Simulation summary

NdEr3S6 in P21/m, Er on Nd's site by HSE06 (remark: 4f levels left out) => transition level above valence band (+2/0) 0.13 eV, transition level below conduction band (+2/0) 1.67 eV